formula; symmetry; theory; bulk modulus K [GPa]
MgScIrGe; F-43m; PBEsol; 135
Sc4Ti2MgZnN2; I4/mmm; HSE06; 122